First-principles data

an adatom of Zr on free-standing monolayer ZrNCl (β) was studied in r2SCAN+rVV10 (remark: depends on the cell's size; the same atoms are lower as another defect; not checked against measurements), where its formation energy when neutral (from hcp Zr) equals 2.90 eV.

La_Mo point defect in suspended monolayer 2H-MoSe2 was studied in r2SCAN+rVV10 (remark: a lower bound, as the guest's own compounds aren't counted; not checked against measurements), where its formation energy when neutral (Mo-rich, with La from double-hcp La) equals 1.19 eV and its formation energy when neutral (Se-rich, with La from double-hcp La) equals -0.86 eV.

Pd atom adsorbed on the surface of a freestanding 1T-HfSe2 monolayer was studied in r2SCAN+rVV10 (remark: not checked against measurements), where its formation energy when neutral (from fcc Pd) equals 0.80 eV.

Within hybrid DFT (HSE06), an adatom of Al on the S face on free-standing monolayer MoSSe (Janus 2H) (remark: depends on the cell's size; not checked against measurements) is found to have a formation energy when neutral (from fcc Al) of 1.86 eV.

Within hybrid DFT (HSE06), a neighbouring Nb_W + C_Se defect pair in a free-standing 2H-WSe2 monolayer (remark: not checked against measurements) is found to have a formation energy when neutral (from bcc Nb, graphite, bcc W and solid Se) of 2.44 eV.

Within rev-vdW-DF2, Ta_W in free-standing monolayer 2H-WS2 under 4% biaxial tensile strain (remark: a lower bound, as the guest's own compounds aren't counted; not checked against measurements) is found to have a formation energy when neutral (W-rich, with Ta from bcc Ta) of -1.02 eV and a formation energy when neutral (S-rich, with Ta from bcc Ta) of -3.36 eV.

2H-MoTe2 (monolayer, free-standing), defect: CH3_Te was studied in r2SCAN+rVV10 (remark: the same atoms are lower as another defect; a lower bound, as the guest's own compounds aren't counted; not checked against measurements), where its formation energy when neutral (Mo-rich, with C from graphite and H from H2 gas) equals 1.80 eV and its formation energy when neutral (Te-rich, with C from graphite and H from H2 gas) equals 2.14 eV.

Within rev-vdW-DF2, P_Mo point defect in suspended monolayer 2H-MoS2 (remark: a lower bound, as the guest's own compounds aren't counted; not checked against measurements) is found to have a formation energy when neutral (Mo-rich, with P from black P) of 5.17 eV and a formation energy when neutral (S-rich, with P from black P) of 2.49 eV.